Computed values

Within r2SCAN+rVV10, ordered SnS$_{0.6}$Se$_{1.4}$ in Cm, #8 (remark: doubtful) is found to have a harmonic mean of the directional hole effective masses of 0.710 m_0. A nanosheet of AuCl (aurous chloride) was studied in revPBE+D3(BJ), where its harmonic mean of the directional hole effective masses equals 0.444 m_0 and its mean 2D Young's modulus equals 5.96 N/m. CaO$_{6}$PbZr$_{2}$ in P4/mmm, #123 was studied in PBEsol (remark: doubtful), where its harmonic mean of the directional hole effective masses equals 1.807 m_0. AlCdGaTe$_{4}$ in I$\bar{4}$, #82 was studied in r2SCAN, where its harmonic mean of the directional hole effective masses equals 0.334 m_0.